First-principles data

Formula  Space group  Method  Result
SrMg₂SnGe  I4mm  r2SCAN  shortest Sn–Ge distance 2.74 Å; shortest Mg–Ge distance 2.76 Å; shortest Sr–Sn distance 3.55 Å
Rb3Tl3As2  Cmcm  r2SCAN+rVV10  bare plasma frequency ωpl 0.97 eV; square root of the mean-square Fermi velocity 2.14 ×10⁵ m/s; ρ·λ 131 ×10⁻¹⁶ Ω m²; minimum unscreened plasma frequency 0.64 eV; maximum plasma frequency 1.24 eV; best-axis ρλ 97.5 ×10⁻¹⁶ Ω m²
AgV4Te8  R-3m  r2SCAN+rVV10  enthalpy of formation -0.38 eV atom⁻¹
PdGaSn  F-43m  r2SCAN  Pd 4d orbital occupancy per atom 9.3; barycentre of the filled part of the Pd 4d band referenced to the Fermi energy -3.91 eV; Ga 4s orbital occupancy per atom 1.2; barycentre of the filled part of the Ga 4s band referenced to the Fermi energy -6.29 eV; Ga 4p orbital occupancy per atom 2.0; barycentre of the filled part of the Ga 4p band referenced to the Fermi energy -3.68 eV
CaNi6Ge4  P-6m2  r2SCAN  volume-specific absorption cross-section σ_abs/V of a small sphere in H₂O (400–700 nm) 18 μm²/μm³; volume-specific absorption cross-section σ_abs/V of a small sphere in H₂O (700–1350 nm) 6.0 μm²/μm³
K₃TcO₅  P3₁21  r2SCAN  computed Eg^dir 2.39 eV
MgZrAu₄  Cmmm  r2SCAN  C44 48.9 GPa; C55 15.2 GPa; C66 60.1 GPa
Na₃YBi₂S₆  C2/m  HSE06  computed energy band gap 2.76 eV